First-principles data

When the product complex of the gas-phase ligand exchange RuF5 + TiCl4 → RuClF4 + TiCl3F (quartet) is calculated with ωB97M-V//ωB97X-D3(BJ) (remark: not checked against measurements), the H(298 K) − ΣH(free reactants, 298 K) is -185.4 kJ mol⁻¹.

We ran ωB97M-V//ωB97X-D3(BJ) on the initial complex formed between Nb(CH3)3Cl2 and SiF2 in the gas phase en route to the insertion product Nb(SiF2CH3)(CH3)2Cl2 (spin-zero state) (remark: not checked against measurements) and found that its H(298 K) − ΣH(free reactants, 298 K) is -19.3 kJ mol⁻¹.

We ran ωB97M-V//ωB97X-D3(BJ) on the reactant complex of the gas-phase abstraction Cu(Me-amd) + OH → Cu(CH3NC(CH2)NCH3) + H2O (doublet; Me-amd: N,N'-dimethylacetamidinate) (remark: not checked against measurements) and found that its H(298 K) − ΣH(free reactants, 298 K) is -279.5 kJ mol⁻¹.

We ran PBE0-D3(BJ)//ωB97X-D3(BJ) on the product-complex minimum on the gas-phase potential energy surface for the protolysis Rh(CH3O)F5 + CH3OH → Rh(CH3O)2F4 + HF (spin doublet) (remark: not checked against measurements; spin-contaminated; a ground state's spin is unsure) and found that its H(298 K) − ΣH(free reactants, 298 K) is -145.1 kJ mol⁻¹.

When the reactant complex of the gas-phase ligand exchange InCl3 + Si(CH3)3(N(CH3)2) → In(N(CH3)2)Cl2 + SiCl(CH3)3 (spin-zero state) is calculated with PBE0-D3(BJ)//ωB97X-D3(BJ) (remark: not checked against measurements), the H(298 K) − ΣH(free reactants, 298 K) is -135.6 kJ mol⁻¹.

When the product-complex minimum on the gas-phase potential energy surface for the protolysis W(CH3O)2F4 + CH3OH → W(CH3O)3F3 + HF (spin-zero state) is calculated with ωB97M-V//ωB97X-D3(BJ) (remark: not checked against measurements), the H(298 K) − ΣH(free reactants, 298 K) is -24.4 kJ mol⁻¹.

We ran PBE0-D3(BJ)//ωB97X-D3(BJ) on the reactant complex of the gas-phase abstraction Rh(Me-amd)(CO)2 + F → Rh(CH3NC(CH2)NCH3)(CO)2 + HF (doublet; Me-amd: N,N'-dimethylacetamidinate) (remark: not checked against measurements) and found that its H(298 K) − ΣH(free reactants, 298 K) is -210.2 kJ mol⁻¹.

We ran PW6B95-D3(BJ)//ωB97X-D3(BJ) on the reactant complex (RC) for the ligand-exchange reaction ScH2Br + AlH3 → ScH3 + AlH2Br in the gas phase (spin-zero state) (remark: not checked against measurements) and found that its H(298 K) − ΣH(free reactants, 298 K) is -190.0 kJ mol⁻¹.

We ran r2SCAN-D4//ωB97X-D3(BJ) on the post-reaction complex of the ligand exchange Al(CH3)2Cl + SiH2I2 → Al(CH3)ClI + SiH2ICH3 in the gas phase (spin-zero state) (remark: not checked against measurements) and found that its H(298 K) − ΣH(free reactants, 298 K) is -114.9 kJ mol⁻¹.

We ran PW6B95-D3(BJ)//ωB97X-D3(BJ) on the pre-reactive complex for the protonolysis reaction AlH(CH3)F + HF → AlHF2 + CH4 in the gas phase (spin-zero state) (remark: not checked against measurements) and found that its H(298 K) − ΣH(free reactants, 298 K) is -48.0 kJ mol⁻¹.

When the reactant complex (RC) for the ligand-exchange reaction YCl3 + SiH2I2 → YCl2I + SiH2ClI in the gas phase (spin-zero state) is calculated with PW6B95-D3(BJ)//ωB97X-D3(BJ) (remark: not checked against measurements), the H(298 K) − ΣH(free reactants, 298 K) is -74.9 kJ mol⁻¹.

We ran PBE0-D3(BJ)//ωB97X-D3(BJ) on the reactant complex (RC) for the ligand-exchange reaction HfH3(CH3O) + BH3 → HfH4 + BH2OCH3 in the gas phase (spin-zero state) (remark: not checked against measurements) and found that its H(298 K) − ΣH(free reactants, 298 K) is -249.9 kJ mol⁻¹.

When the post-reaction complex of the ligand exchange NiCl2 + AlI3 → NiClI + AlClI2 in the gas phase (triplet spin state) is calculated with PBE0-D3(BJ)//ωB97X-D3(BJ) (ωB97X-V for some structures) (remark: not checked against measurements), the H(298 K) − ΣH(free reactants, 298 K) is -197.9 kJ mol⁻¹.

We ran PW6B95-D3(BJ)//ωB97X-D3(BJ) on the reactant complex of the gas-phase abstraction Rh(MeCp)(chd) + H → Rh(cyclo[CH2CHCHCHCHCH])(MeCp) + H2 (doublet; chd: 1,3-cyclohexadiene) (remark: not checked against measurements) and found that its H(298 K) − ΣH(free reactants, 298 K) is -106.5 kJ mol⁻¹.

We ran r2SCAN-D4//ωB97X-D3(BJ) on the reactant complex (RC) for the ligand-exchange reaction MoI4 + BCl3 → MoClI3 + BCl2I in the gas phase (triplet spin state) (remark: not checked against measurements) and found that its H(298 K) − ΣH(free reactants, 298 K) is -7.2 kJ mol⁻¹.

When the product complex of the gas-phase protolysis RuCp2 + PH3 → Ru(PH2)Cp + CpH (singlet) is calculated with r2SCAN-D4//ωB97X-D3(BJ) (remark: not checked against measurements), the H(298 K) − ΣH(free reactants, 298 K) is 63.6 kJ mol⁻¹.